Task: estimate the r²SCAN result for B₃InSc₉Sn₂ (P3̄m1).
Answer: density 4.310 g/cm³, mean distance to the nearest neighbour 2.523 Å, lattice constant a 6.593 Å, lattice constant c 8.077 Å, mean distance from In to its 12 nearest neighbours 3.292 Å and mean distance from Sn to its 12 nearest neighbours 3.299 Å

Q: What does GGA-PBE give for Ga₃InTe₄ (I422)?
A: The density is 5.843 g/cm³, the mean distance to the nearest neighbour is 2.857 Å, the lattice constant a is 8.374 Å, the lattice constant c is 6.763 Å, the mean distance from In to its 4 nearest neighbours is 3.451 Å and the mean distance from Ga to its 4 nearest neighbours is 2.938 Å.

Task: estimate the LDA result for β-quartz GeO2 (P6222).
Answer: density 3.597 g/cm³, mean distance to the nearest neighbour 1.725 Å, lattice constant a 5.337 Å, lattice constant c 5.876 Å and mean distance from Ge to its 4 nearest neighbours 1.725 Å
In the lab, GeO2 (amorphous, glass) shows a density of 3.65 g/cm³.

Task: estimate the GGA-PBE result for Hf₄S₅Se₂Te (Cm).
Answer: density 6.391 g/cm³, mean distance to the nearest neighbour 2.604 Å, lattice constant a 12.86 Å, lattice constant b 7.544 Å, lattice constant c 7.506 Å and β of the conventional cell 124.2 °

Task: estimate the rev-vdW-DF2 result for S₃Sb₄Sn₂Te₅ (Pm).
Answer: density 5.812 g/cm³, mean distance to the nearest neighbour 2.855 Å, lattice constant a 7.118 Å, lattice constant b 4.195 Å, lattice constant c 14.26 Å and β of the conventional cell 102.0 °

Task: estimate the GGA-PBEsol result for ReWMoO9 (P3m1).
Answer: density 6.212 g/cm³, mean distance to the nearest neighbour 1.879 Å, lattice constant a 5.358 Å, lattice constant c 6.558 Å, mean distance from W to its 6 nearest neighbours 1.905 Å and mean distance from Re to its 6 nearest neighbours 1.877 Å

Task: estimate the r²SCAN result for CsRbAl2As2O7 (Imm2).
Answer: density 3.726 g/cm³, mean distance to the nearest neighbour 1.959 Å, lattice constant a 5.504 Å, lattice constant b 9.800 Å, lattice constant c 8.826 Å and mean distance from Cs to its 5 nearest neighbours 3.195 Å

Task: estimate the r²SCAN result for Pb₃Se₄Sn (Pm3̄m).
Answer: density 7.568 g/cm³, mean distance to the nearest neighbour 3.071 Å, lattice constant a 6.142 Å, mean distance from Pb to its 6 nearest neighbours 3.071 Å and mean distance from Sn to its 6 nearest neighbours 3.071 Å